DFT results

Pt₃Pb₂Se₂ (space group Cmcm, No. 63) | r2SCAN | Fermi-level DOS projected onto Pt 5d orbitals (per eV per Pt atom) 0.16 | Fermi-level DOS projected onto Pb 6s orbitals (per eV per Pb atom) 0.048 | Fermi-level DOS projected onto Pb 6p orbitals (per eV per Pb atom) 0.26 | Fermi-level DOS projected onto Se 4p orbitals (per eV per Se atom) 0.087